First-principles data

formula & symmetry & system & functional & remark & defect formation energy at the valence band maximum (q = 0) [eV] \\
\hline
YAG (yttrium aluminium garnet) & Ia-3d, #230 & interstitial tungsten, with the pure elements as reservoirs & HSE & a lower state may be missing; a hybrid suits this metal reservoir poorly; not checked against measurements & 11.44 \\
trigonal tellurium & - & iodine substitutional, in the growth that favours it most, with chemical potentials relative to the elements of -1.06 eV for I and 0 eV for Te & r2SCAN+rVV10 with HSE06 band edges + a hydrogenic model with r2SCAN's band mass & an unsure finite-size correction; not checked against measurements & 1.70 \\